| crystal | space group | functional | result |
|---|---|---|---|
| MnTiO₄ | Cmmm, orthorhombic | HSE06 | energy of formation -2.39 eV per atom |
| KGdRu₃GeSi₂ | P4/nmm, tetragonal | r2SCAN | volume 22.0 Å³ per atom |